formula; symmetry; system; functional; remark; result
Ba2O6TiZr; Pmm2, no. 25; -2% isotropic strain within the (001) plane; SevenNet-0+D3(BJ) (machine-learned potential); -; "energy difference ΔE with respect to the unstrained lattice 11.14 meV atom⁻¹; ⟨σ_∥⟩ (tension positive) -6.230 GPa"
Ag2CdCl6Mn; R3, no. 146; -; DFT (PBE); doubtful: it includes the strain energy of another functional's geometry; heat of formation -0.83 eV/atom